Task: estimate the DFT-r2SCAN result for monoclinic cadmium manganese sulfide CdMnS2 (Cm, #8).
Answer: density 4.088 g/cm³, mean distance to the nearest neighbour 2.444 Å, lattice constant a 6.980 Å, lattice constant b 4.067 Å, lattice constant c 7.017 Å and β of the conventional cell 109.3 °

Task: estimate the DFT-PBEsol result for cubic BaMgHfTiO6 (F-43m, #216).
Answer: volume 13 Å³ per atom

Task: estimate the DFT-r2SCAN result for hexagonal ordered CaSe0.5Te0.5 (P-6m2, #187).
Answer: volume 30 Å³ per atom

Task: estimate the PBE+D3(BJ) result for monoclinic ordered ZrSSe0.5Te0.5 (Pm, #6) (fixed Mo2S2SeTe cell).
Answer: mean distance to the nearest neighbour 2.563 Å and mean distance from the Zr site to its 6 nearest neighbours 2.638 Å

Task: estimate the RPBE result for TiHf2TaO8 (P2) (remark: doubtful: the average over energy may be far from the value at the Fermi level itself, and can even change the other way).
Answer: density of states within about 0.4 eV of the Fermi level 0.294 states/eV per atom and spin polarisation near the Fermi level 79.43 %

Q: What does HSE06@PBE give for CsLaNb2O7 (P4/mmm) (-2% uniaxial strain along [100])?
A: The calculated smallest direct gap is 3.729 eV.

Task: estimate the WC result for In2PSb (R3m) (remark: doubtful: it includes the strain energy of another functional's geometry).
Answer: energy of formation -0.1 eV per atom

Task: estimate the GFN1-xTB (tight binding) result for rhombohedral ordered InP0.4As0.6 (R3m, #160) (+0.75% (11-20) biaxial strain).
Answer: energy relative to the unstrained cell 0.813 meV/atom and mean in-plane stress, positive in tension 0.642 GPa

Q: What does HSE06@PBE give for GaAlN2 (P3m1) (-2.4% biaxial strain in the (0001) plane)?
A: The calculated smallest direct gap is 3.943 eV.

Q: What does DFT-PBE give for monoclinic intermetallic DyY2Mn9Pt2 (C2/m, #12)?
A: The volume is 16 Å³ per atom.

Q: What does rev-vdW-DF2 give for h-BN (P63/mmc) (+1.5% uniaxial strain along [0001], other dimensions held)?
A: The mean distance to the nearest neighbour is 1.449 Å, the shortest distance from N to its first shell of neighbours is 1.449 Å and the longest distance from N to its first shell of neighbours is 1.449 Å.

Q: What does DFT-r2SCAN give for a sheet of Bi2Se3 (remark: doubtful: it includes the strain energy of another functional's geometry)?
A: The energy of formation is -0.4 eV per atom.

Task: estimate the DFT-PBEsol result for trigonal scandium indium nitride Sc2InN3 (P-3m1, #164).
Answer: volume 12 Å³ per atom

Task: estimate the PET-OMat-S (machine-learned potential) result for rhombohedral lead tin sulfide PbSnS2 (R-3m, #166) (fixed PbSnSe2 cell) (remark: without LO-TO splitting).
Answer: top optical phonon 197 cm⁻¹

Q: What does DFT-PBEsol give for Pb2HfTiO6 (Pmm2) (+1% biaxial strain in the (100) plane)?
A: The energy relative to the unstrained cell is 1.613 meV/atom and the mean in-plane stress, positive in tension is 2.160 GPa.

Q: What does r2SCAN+rVV10 give for monoclinic ordered Ga0.25Al0.75N (Cm, #8) (atomic ordering with P3m1 symmetry) (remark: doubtful: it includes the strain energy of another functional's geometry)?
A: The energy relative to the Pm order with 38% unlike pairs is 1.769 meV/atom.